DFT results

Formula & Symmetry & Case & Method & Remark & Result \\
\hline
copper & Fm$\bar{3}$m & ordered alloy with Ir substituting for 1 of 16 Cu atoms, neutral Cu15Ir cell of symmetry Im-3m, in tension along [110], other stresses relaxed & PBEsol & not checked against measurements; earlier instabilities weren't tested & ideal tensile strength (ITS, first local maximum in true stress) 5.89 GPa; critical engineering strain ε$_{c}$ at peak tensile stress 7.5 %; change in ideal tensile strength relative to the pure host 3.9 % \\
ZrC & Fm-3m & in tension along [100], other stresses relaxed & PBEsol & the same calculation in r2SCAN missed its lab check; in r2SCAN an instability sets in before the peak & ideal tensile strength (ITS, first local maximum in true stress) 33.3 GPa \\